Calculated properties

At the HSE06 hybrid DFT level, Sc2HfN3 in Immm shows a formation energy per atom of -2.1 eV atom⁻¹.

At the DFT-LDA level, OSY in Cmce, orthorhombic (remark: doubtful: it includes the strain energy of another functional's geometry) shows a formation energy per atom of -3.0 eV atom⁻¹.

At the r2SCAN meta-GGA level, AgAlTe2 in P-4m2 shows a formation energy per atom of -0.4 eV atom⁻¹.

According to MACE-MPA-0 (machine-learned potential), Li2Se3Ti in Imm2, orthorhombic has a formation energy per atom of -1.1 eV atom⁻¹.